formula; space group; system; theory; median mean free path of heat-carrying phonons [nm]; median heat-carrier speed [km s⁻¹]; median relaxation time of heat-carrying phonons [ps]
monoclinic As3Cd2PSi2; C2; absolute temperature 300 K; r²SCAN; 300; 2.6; 100